According to PBEsol on HSE06 geometries, a native Si interstitial in Si (charge +1, spin 1/2, about C3v symmetry, nucleus: Si with 4 Si at 2.38 to 2.39 Å, 2.79 Å from the atom with the most spin) (remark: this charge is never the stable one; the isotropic part lacks core polarization) has a ²⁹Si Fermi contact term of -93.4 MHz and a ²⁹Si anisotropic hyperfine parameter b (with A∥ = a + 2b) of 0.00 MHz.